Computed values

vdW-DF-cx run on Cr₆GaP in Pm-3 finished: formation energy = -0.21 eV per atom